Computed values

YCu2O4 [I41/a] by GGA-PBEsol -> density of states within about 0.4 eV of the Fermi level 0.397 states/eV per atom, spin polarisation near the Fermi level 23.85 %, largest spin moment on one atom 0.229 μB
MoTe2 [P63mc], two-dimensional crystal, 1-layer-thick film by r²SCAN+rVV10 -> ionization potential 5.08 eV [lab value: MoTe2 (P63/mmc): ionisation energy 4.9 eV ((0001) face, photoemission)]